First-principles data

[SOGGA11] GaIn3TeSe3 (Cm), tellurium-site bismuth (Bi_Te) (next to 3 In), 1 in every 6 substituted: calculated gap between the highest occupied and lowest unoccupied levels = 0.000 eV